| crystal | space group | system | theory | remark | result |
|---|---|---|---|---|---|
| B1 aluminum arsenide | - | - | PBE+D3(BJ) | - | average DOS within approximately ±0.2 eV of the Fermi level 0.389 states/eV per atom; ⟨v_F⟩ 7.579 10⁵ m/s |
| TiWN | Cm, No. 8 | - | r2SCAN | - | average DOS within approximately ±0.2 eV of the Fermi level 0.339 states/eV per atom |
| Sn2PbSi | R3m, No. 160 | - | PBEsol+D3 | - | average DOS within approximately ±0.2 eV of the Fermi level 0.124 states/eV per atom |
| FeCoPdNi | Pmmm, No. 47 | +3% uniaxial deformation along [010] | PBEsol | - | average DOS within approximately ±0.2 eV of the Fermi level 0.777 states/eV per atom; DOS spin polarization near E_F -61.82 %; largest single-site spin moment (m_max) 2.908 μB; E_strained − E_unstrained 4.802 meV per atom; uniaxial stress (+ tensile, − compressive) 4.901 GPa |
| Li2AuSb | F-43m, No. 216 | - | PBEsol | - | average DOS within approximately ±0.2 eV of the Fermi level 0.080 states/eV per atom |
| dimolybdenum nitride | R-3m, No. 166 | biaxial ε_∥ = -1.5%, (0001) plane | PW91 | - | average DOS within approximately ±0.2 eV of the Fermi level 0.565 states/eV per atom; ⟨v_F⟩ 4.029 10⁵ m/s |
| YPd2Si2 | I4/mmm | - | LDA | - | average DOS within approximately ±0.2 eV of the Fermi level 0.489 states/eV per atom |
| AlBSb2 | P3m1, No. 156 | - | PBEsol | - | average DOS within approximately ±0.2 eV of the Fermi level 0.113 states/eV per atom |
| VReS2Te2 | P-6m2, No. 187 | under biaxial strain of +1.5% in the (0001) plane, other dimensions fixed | r²SCAN+rVV10 | - | average DOS within approximately ±0.2 eV of the Fermi level 0.623 states/eV per atom |
| PtNiSi2 | Pmn21 | +2.25% uniaxial strain along [010] | PBE | - | average DOS within approximately ±0.2 eV of the Fermi level 0.301 states/eV per atom; E_strained − E_unstrained 3.193 meV per atom; uniaxial stress (+ tensile, − compressive) 3.241 GPa |
| TlGaBi2 | P4/mmm, No. 123 | - | PBE+SOC | - | average DOS within approximately ±0.2 eV of the Fermi level 0.516 states/eV per atom |
| W3Ti2 | Fmmm, No. 69 | - | LDA | - | average DOS within approximately ±0.2 eV of the Fermi level 1.205 states/eV per atom |
| ReSeTe | - | ultrathin sheet | PBE | - | average DOS within approximately ±0.2 eV of the Fermi level 0.866 states/eV per atom |
| LiHfZr2 | Pmm2, No. 25 | 6 GPa | LDA | - | average DOS within approximately ±0.2 eV of the Fermi level 1.127 states/eV per atom |
| D023 hafnium trialuminide | - | - | PBE | - | average DOS within approximately ±0.2 eV of the Fermi level 0.289 states/eV per atom |
| Li2NiAlO4 | C2/m, No. 12 | biaxial ε_∥ = -1.5%, (001) plane | PBEsol | - | average DOS within approximately ±0.2 eV of the Fermi level 0.295 states/eV per atom; DOS spin polarization near E_F 99.85 %; largest single-site spin moment (m_max) 0.742 μB; E_strained − E_unstrained 3.303 meV per atom; average in-plane stress (tensile positive) -3.974 GPa |
| HfPdNi2Ge2 | P4mm, No. 99 | +3.6% [100]/[001] shear strain | PBE | - | average DOS within approximately ±0.2 eV of the Fermi level 0.978 states/eV per atom |
| CrFeCoSi | F-43m, No. 216 | 20 GPa | LDA | - | average DOS within approximately ±0.2 eV of the Fermi level 0.960 states/eV per atom; ⟨v_F⟩ 1.636 10⁵ m/s; DOS spin polarization near E_F -44.86 %; largest single-site spin moment (m_max) 1.480 μB |
| Tc2Al | I4/mmm, No. 139 | -0.75% uniaxial deformation along [001] | optB88-vdW | - | average DOS within approximately ±0.2 eV of the Fermi level 0.575 states/eV per atom; ⟨v_F⟩ 4.274 10⁵ m/s; E_strained − E_unstrained 0.401 meV per atom; uniaxial stress (+ tensile, − compressive) -1.136 GPa |
| L12 Pd3Mn | Pm-3m, No. 221 | - | PBE | - | average DOS within approximately ±0.2 eV of the Fermi level 0.952 states/eV per atom; ⟨v_F⟩ 3.427 10⁵ m/s; DOS spin polarization near E_F -14.68 %; Hill-averaged shear modulus G_H 57.58 GPa; Young's modulus E in the Hill approximation 153.2 GPa; elastic tensor component C11 194.7 GPa |
| AsRuO3 | R3m, No. 160 | under biaxial strain of +1.6% in the (0001) plane, other dimensions fixed | PBE | - | average DOS within approximately ±0.2 eV of the Fermi level 0.640 states/eV per atom |
| TaNbN2 | P3m1 | - | RPBE | - | average DOS within approximately ±0.2 eV of the Fermi level 0.245 states/eV per atom; ⟨v_F⟩ 3.306 10⁵ m/s |
| PtGe3Se3Te | P4/mmm, No. 123 | -2% uniaxial deformation along [110] | PBEsol | doubtful | average DOS within approximately ±0.2 eV of the Fermi level 0.251 states/eV per atom |
| tantalum ditelluride | R-3m, No. 166 | +1.5% uniaxial deformation along [11-20] | LDA | - | average DOS within approximately ±0.2 eV of the Fermi level 0.651 states/eV per atom; ⟨v_F⟩ 4.873 10⁵ m/s; E_strained − E_unstrained 1.890 meV per atom; uniaxial stress (+ tensile, − compressive) 1.577 GPa |
| ZrN | P63/mmc | -0.5% uniaxial strain along [0001] | PBEsol | - | average DOS within approximately ±0.2 eV of the Fermi level 0.256 states/eV per atom; E_strained − E_unstrained 0.437 meV per atom; uniaxial stress (+ tensile, − compressive) -2.544 GPa |
| PtAl | R-3m, No. 166 | - | PBE | - | average DOS within approximately ±0.2 eV of the Fermi level 0.263 states/eV per atom; ⟨v_F⟩ 9.882 10⁵ m/s |
| Re2Se3Te | P3m1 | - | r²SCAN+rVV10 | - | average DOS within approximately ±0.2 eV of the Fermi level 0.862 states/eV per atom |
| Ni3Cu3Al2 | R3m, No. 160 | 3 GPa | LDA | - | average DOS within approximately ±0.2 eV of the Fermi level 0.478 states/eV per atom |
| GeWSe4 | P2/m, No. 10 | - | rev-vdW-DF2 | - | average DOS within approximately ±0.2 eV of the Fermi level 0.377 states/eV per atom |
| Au3Br2I | I4/mmm, No. 139 | - | PBE | - | average DOS within approximately ±0.2 eV of the Fermi level 0.394 states/eV per atom |
| β-iron monoboride | - | spin-restricted | r2SCAN | - | average DOS within approximately ±0.2 eV of the Fermi level 0.910 states/eV per atom |
| Pt2Ge | P63/mmc | on the lattice of Co2Ge | PBE | - | average DOS within approximately ±0.2 eV of the Fermi level 0.405 states/eV per atom |